First-principles data

An O atom (bonded to 2 In and 2 Zn; 3.69 Å from the defect) at an O vacancy (charge +2; the missing O was bonded to 2 In, 1 Ga and 1 Zn; nearest metals Zn at 2.5 Å, In at 2.5 Å, Ga at 2.7 Å, In at 2.8 Å and Zn at 3.1 Å) in amorphous InGaZnO4 was studied in DFT (r2SCAN) (remark: not checked against measurements; a learned potential made the glass; without the cell's charged background, about 0.2 eV higher per unit of positive charge; with the core hole its sign may differ), where its initial-state contribution to the O 1s binding energy shift from the average over O atoms in the defect-free film equals 0.08 eV and its ΔE_B(O 1s, initial state) with respect to the same site in the defect-free cell equals 0.32 eV.